{"compound": "Al8Ni2Rh4RuIr", "space_group": "Imm2", "method": "optB86b-vdW", "remark": "doubtful: it includes the strain energy of another functional's geometry", "energy of mixing from RuRh2NiAl4 and IrRh2NiAl4 in the Amm2 structure [meV/atom]": 2.180}